Simulation summary

rhombohedral Al2Ga2BP5 in R3m (R3m atomic arrangement with 14% mixed pairs) was studied in DFT (PBEsol), where its energy relative to the R3m order with 43% unlike pairs equals 1.004 meV/atom.
rhombohedral MgHg2Zn2Te5 in R3m (R3m atomic arrangement with 29% mixed pairs) was studied in PET-OMat-S (machine-learned potential), where its energy relative to the R3m order with 43% unlike pairs equals -0.085 meV/atom.